Computed values

formula	space group	system	theory	density of states within about 0.4 eV of the Fermi level [states/eV per atom]
ScRhCu<sub>2</sub>	P4/mmm	neutral Rh vacancy defect, supercell size: 32 atoms	OFR2	0.348
Al8C3N4	R-3m	-	optB86b-vdW	0.091
Sr<sub>2</sub>TaNbO<sub>6</sub>	Fm-3m	-	DFT (r2SCAN)	0.256
Hf<sub>4</sub>NiSi	P4/mcc	neutral antisite Si on the Ni sublattice, supercell size: 24 atoms	r²SCAN+rVV10	0.805